DFT results

3C-SiC (F-43m), C on Si's site next to a vacancy of Si, 3C polytype, charge -1, spin 3/2, about Cs symmetry, nucleus: C with 4 C at 1.57 to 1.67 Å, part of the defect, 1.57 Å from the atom with the most spin by HSE => isotropic ¹³C hyperfine coupling a -8.61 MHz, axial ¹³C hyperfine coupling b (A∥ = a + 2b) 0.36 MHz, net spin on the atom (in its Voronoi cell) -0.010 electrons, net s spin on the atom (in its PAW sphere) -0.004 electrons, net p spin on the atom (in its PAW sphere) -0.017 electrons
C (Fd-3m), B–Mg complex (BC–MgC), charge +1, spin 1, about C3v symmetry, nucleus: C with 4 C at 1.48 to 1.55 Å, 1.48 Å from the atom with the most spin, mean of 3 alike by r²SCAN on HSE06 geometries (remark: in a test radical the isotropic part was over 25% off the all-electron value) => isotropic ¹³C hyperfine coupling a -7.12 MHz, axial ¹³C hyperfine coupling b (A∥ = a + 2b) 0.98 MHz